According to r2SCAN+U, CaFeSn2O6 in P42/nmc has a lattice vibrational free energy at 50 K of 63 meV per atom, a lattice vibrational free energy at 100 K of 62 meV per atom, a lattice vibrational free energy at 200 K of 53 meV per atom, a lattice vibrational free energy at 298 K of 36 meV per atom, a lattice vibrational free energy at 600 K of -52 meV per atom and a lattice vibrational free energy at 1000 K of -225 meV per atom.

At the r2SCAN+rVV10 level, SrCa2Se3 in P-3m1 shows a lattice vibrational free energy at 50 K of 26 meV per atom, a lattice vibrational free energy at 100 K of 22 meV per atom, a lattice vibrational free energy at 200 K of 1 meV per atom, a lattice vibrational free energy at 298 K of -32 meV per atom, a lattice vibrational free energy at 600 K of -175 meV per atom and a lattice vibrational free energy at 1000 K of -424 meV per atom.

At the r2SCAN+rVV10 level, Ga7AlSb8 in F-43m shows a lattice vibrational free energy at 50 K of 28 meV per atom, a lattice vibrational free energy at 100 K of 23 meV per atom, a lattice vibrational free energy at 200 K of 0.0 meV per atom, a lattice vibrational free energy at 298 K of -33 meV per atom, a lattice vibrational free energy at 600 K of -178 meV per atom and a lattice vibrational free energy at 1000 K of -431 meV per atom.

At the r2SCAN+rVV10 level, cesium silver bismuth chloride double perovskite in Fm-3m shows a lattice vibrational free energy at 50 K of 16 meV per atom, a lattice vibrational free energy at 100 K of 7 meV per atom, a lattice vibrational free energy at 200 K of -27 meV per atom, a lattice vibrational free energy at 298 K of -72 meV per atom, a lattice vibrational free energy at 600 K of -256 meV per atom and a lattice vibrational free energy at 1000 K of -559 meV per atom.

According to DFT (r2SCAN), SrCuP in P63/mmc has a lattice vibrational free energy at 50 K of 31 meV per atom, a lattice vibrational free energy at 100 K of 27 meV per atom, a lattice vibrational free energy at 200 K of 9 meV per atom, a lattice vibrational free energy at 298 K of -20 meV per atom, a lattice vibrational free energy at 600 K of -153 meV per atom and a lattice vibrational free energy at 1000 K of -389 meV per atom.

At the r2SCAN+rVV10 level, orthorhombic germanium monosulfide shows a lattice vibrational free energy at 50 K of 33 meV per atom, a lattice vibrational free energy at 100 K of 29 meV per atom, a lattice vibrational free energy at 200 K of 11 meV per atom, a lattice vibrational free energy at 298 K of -19 meV per atom, a lattice vibrational free energy at 600 K of -150 meV per atom and a lattice vibrational free energy at 1000 K of -384 meV per atom.

At the DFT (r2SCAN) level, Na2Zn(SeO4)2·2H2O in P-1 shows a lattice vibrational free energy at 50 K of 120 meV per atom, a lattice vibrational free energy at 100 K of 119 meV per atom, a lattice vibrational free energy at 200 K of 109 meV per atom, a lattice vibrational free energy at 298 K of 93 meV per atom, a lattice vibrational free energy at 600 K of 14 meV per atom and a lattice vibrational free energy at 1000 K of -140 meV per atom.

According to r2SCAN+rVV10, K4MgBr6 in R-3c has a lattice vibrational free energy at 50 K of 19 meV per atom, a lattice vibrational free energy at 100 K of 11 meV per atom, a lattice vibrational free energy at 200 K of -18 meV per atom, a lattice vibrational free energy at 298 K of -59 meV per atom, a lattice vibrational free energy at 600 K of -228 meV per atom and a lattice vibrational free energy at 1000 K of -513 meV per atom.

According to r2SCAN+rVV10, ordered GeSe1.5S0.5 in Cm has a lattice vibrational free energy at 50 K of 31 meV per atom, a lattice vibrational free energy at 100 K of 26 meV per atom, a lattice vibrational free energy at 200 K of 3 meV per atom, a lattice vibrational free energy at 298 K of -31 meV per atom, a lattice vibrational free energy at 600 K of -176 meV per atom and a lattice vibrational free energy at 1000 K of -426 meV per atom.

According to r2SCAN+rVV10, WTeSe in P-3m1 has a lattice vibrational free energy at 50 K of 30 meV per atom, a lattice vibrational free energy at 100 K of 26 meV per atom, a lattice vibrational free energy at 200 K of 7 meV per atom, a lattice vibrational free energy at 298 K of -23 meV per atom, a lattice vibrational free energy at 600 K of -158 meV per atom and a lattice vibrational free energy at 1000 K of -397 meV per atom.

At the r2SCAN+U level, huntite-type neodymium ferroborate shows a lattice vibrational free energy at 50 K of 97 meV per atom, a lattice vibrational free energy at 100 K of 96 meV per atom, a lattice vibrational free energy at 200 K of 89 meV per atom, a lattice vibrational free energy at 298 K of 77 meV per atom, a lattice vibrational free energy at 600 K of 7 meV per atom and a lattice vibrational free energy at 1000 K of -136 meV per atom.

According to DFT (r2SCAN), La3ONSe2 in C2/m has a lattice vibrational free energy at 50 K of 36 meV per atom, a lattice vibrational free energy at 100 K of 31 meV per atom, a lattice vibrational free energy at 200 K of 12 meV per atom, a lattice vibrational free energy at 298 K of -17 meV per atom, a lattice vibrational free energy at 600 K of -149 meV per atom and a lattice vibrational free energy at 1000 K of -383 meV per atom.

At the DFT (r2SCAN) level, TlSmW2O8 in C2/c shows a lattice vibrational free energy at 50 K of 65 meV per atom, a lattice vibrational free energy at 100 K of 62 meV per atom, a lattice vibrational free energy at 200 K of 50 meV per atom, a lattice vibrational free energy at 298 K of 29 meV per atom, a lattice vibrational free energy at 600 K of -69 meV per atom and a lattice vibrational free energy at 1000 K of -255 meV per atom.

At the DFT (r2SCAN) level, Ca2MgPd2 in Immm shows a lattice vibrational free energy at 50 K of 26 meV per atom, a lattice vibrational free energy at 100 K of 21 meV per atom, a lattice vibrational free energy at 200 K of -1 meV per atom, a lattice vibrational free energy at 298 K of -34 meV per atom, a lattice vibrational free energy at 600 K of -180 meV per atom and a lattice vibrational free energy at 1000 K of -433 meV per atom.

According to DFT (r2SCAN), Sr2VO3(PO4) in Cm has a lattice vibrational free energy at 50 K of 76 meV per atom, a lattice vibrational free energy at 100 K of 73 meV per atom, a lattice vibrational free energy at 200 K of 61 meV per atom, a lattice vibrational free energy at 298 K of 43 meV per atom, a lattice vibrational free energy at 600 K of -50 meV per atom and a lattice vibrational free energy at 1000 K of -225 meV per atom.

At the DFT (r2SCAN) level, EuGa2As2O7 in R32 shows a lattice vibrational free energy at 50 K of 63 meV per atom, a lattice vibrational free energy at 100 K of 60 meV per atom, a lattice vibrational free energy at 200 K of 47 meV per atom, a lattice vibrational free energy at 298 K of 26 meV per atom, a lattice vibrational free energy at 600 K of -76 meV per atom and a lattice vibrational free energy at 1000 K of -265 meV per atom.

According to DFT (r2SCAN), CuMg2V2O8 in P21/c has a lattice vibrational free energy at 50 K of 75 meV per atom, a lattice vibrational free energy at 100 K of 74 meV per atom, a lattice vibrational free energy at 200 K of 67 meV per atom, a lattice vibrational free energy at 298 K of 53 meV per atom, a lattice vibrational free energy at 600 K of -24 meV per atom and a lattice vibrational free energy at 1000 K of -180 meV per atom.

According to DFT (r2SCAN), orthorhombic perovskite scandium aluminate has a lattice vibrational free energy at 50 K of 81 meV per atom, a lattice vibrational free energy at 100 K of 80 meV per atom, a lattice vibrational free energy at 200 K of 76 meV per atom, a lattice vibrational free energy at 298 K of 65 meV per atom, a lattice vibrational free energy at 600 K of 0.0 meV per atom and a lattice vibrational free energy at 1000 K of -141 meV per atom.

At the DFT (r2SCAN) level, Sb3O4F in P21/c shows a lattice vibrational free energy at 50 K of 55 meV per atom, a lattice vibrational free energy at 100 K of 51 meV per atom, a lattice vibrational free energy at 200 K of 36 meV per atom, a lattice vibrational free energy at 298 K of 13 meV per atom, a lattice vibrational free energy at 600 K of -96 meV per atom and a lattice vibrational free energy at 1000 K of -298 meV per atom.

At the DFT (r2SCAN) level, Zn2SnGeP4 in I-4 shows a lattice vibrational free energy at 50 K of 43 meV per atom, a lattice vibrational free energy at 100 K of 40 meV per atom, a lattice vibrational free energy at 200 K of 25 meV per atom, a lattice vibrational free energy at 298 K of 1 meV per atom, a lattice vibrational free energy at 600 K of -114 meV per atom and a lattice vibrational free energy at 1000 K of -324 meV per atom.

According to DFT (r2SCAN), La2GaAlO6 in C2/m has a lattice vibrational free energy at 50 K of 64 meV per atom, a lattice vibrational free energy at 100 K of 62 meV per atom, a lattice vibrational free energy at 200 K of 53 meV per atom, a lattice vibrational free energy at 298 K of 36 meV per atom, a lattice vibrational free energy at 600 K of -52 meV per atom and a lattice vibrational free energy at 1000 K of -225 meV per atom.

According to DFT (r2SCAN), hexagonal MnPtGa in P63/mmc has a lattice vibrational free energy at 50 K of 26 meV per atom, a lattice vibrational free energy at 100 K of 21 meV per atom, a lattice vibrational free energy at 200 K of -2 meV per atom, a lattice vibrational free energy at 298 K of -36 meV per atom, a lattice vibrational free energy at 600 K of -183 meV per atom and a lattice vibrational free energy at 1000 K of -438 meV per atom.

At the DFT (r2SCAN) level, chalcopyrite CuBSe2 shows a lattice vibrational free energy at 50 K of 48 meV per atom, a lattice vibrational free energy at 100 K of 45 meV per atom, a lattice vibrational free energy at 200 K of 31 meV per atom, a lattice vibrational free energy at 298 K of 7 meV per atom, a lattice vibrational free energy at 600 K of -105 meV per atom and a lattice vibrational free energy at 1000 K of -311 meV per atom.

At the r2SCAN+rVV10 level, half-Heusler LiMgBi in F-43m shows a lattice vibrational free energy at 50 K of 32 meV per atom, a lattice vibrational free energy at 100 K of 28 meV per atom, a lattice vibrational free energy at 200 K of 8 meV per atom, a lattice vibrational free energy at 298 K of -23 meV per atom, a lattice vibrational free energy at 600 K of -159 meV per atom and a lattice vibrational free energy at 1000 K of -399 meV per atom.